Simulation summary

bare α-quartz SiO2(0001), closed by siloxane bridges, etch step (*O)3SiF + HCl(g) → (*O)2SiClF + *OH (HCl breaking the Si-O back bond; once the site has reacted with 1 HF), 1.44 nm² cell
functional: rev-vdW-DF2//r2SCAN+rVV10
remark: r2SCAN+rVV10 missed its lab check on barriers
activation barrier relative to the adsorbed reactants: 1.28 eV
E(TS) − E(separated reactants): 1.06 eV
energy barrier for the reverse reaction: 0.32 eV
effective activation energy Ea,eff (greatest rise from any state to any later state): 1.28 eV

Ge(111), with one Br on each top Ge atom, etch step (*Ge)3GeBr + H2O(g) → (*Ge)3Ge(OH) + HBr(g) (H2O replacing Br), 1.25 nm² cell
functional: ωB97M-V//r2SCAN+rVV10
remark: r2SCAN+rVV10 missed its lab check on barriers
activation barrier relative to the adsorbed state: 1.39 eV
energy of the transition state relative to the isolated reactants: 1.25 eV
Ea,rev (from the adsorbed products): 0.81 eV
overall activation energy with desorption included, taken as the largest climb from any state to a later one: 1.39 eV